[AM05] KTlZn2F6 [Fm-3m] (remark: doubtful: it includes the strain energy of another functional's geometry): mixing energy relative to KZnF3 and TlZnF3 in the Pm-3m structure = -0.342 meV/atom